First-principles data

ferroelectric orthorhombic hafnium oxide, Ta–Zr defect pair (Ta(Hf)–Zr(Hf)), charge -1, spin 1, about C1 symmetry, nucleus: Hf with 7 O at 2.05 to 2.22 Å, 3.46 Å from the atom with the most spin | HSE06 hybrid DFT (remark: hardly checked against measurements for such a metal; the electron may be partly the host's own; the isotropic part lacks core polarization) | ¹⁷⁷Hf isotropic hyperfine parameter a_iso 9.26 MHz | ¹⁷⁷Hf dipolar HFC A_dip (A∥ = A_iso + 2A_dip) -0.29 MHz